Computed values

YNi2Ge (R-3m) by SevenNet-l3i5 (machine-learned potential) -> shear modulus (Hill average) 45.19 GPa, Young's modulus (Hill average) 119.0 GPa, elastic constant C11 203.2 GPa, elastic constant C12 89.73 GPa, elastic constant C13 63.38 GPa, elastic constant C33 153.6 GPa